DFT results

Zr substituting for Si at the Lomer dislocation in elemental silicon [Fd-3m] (Burgers vector 1/2⟨110⟩, line along ⟨110⟩, glide plane (001), core structure: 5/7 ring, one defect per 15.4 Å of line) was studied in r²SCAN (remark: the crystal between the cell's cores is strongly sheared), where its distance from Zr to its nearest atom (in the bulk, charge 0) equals 2.54 Å, its Löwdin charge of Zr (in the bulk, charge 0) equals 0.62 e and its relaxation volume (in the bulk, charge 0) equals 6.6 Å³.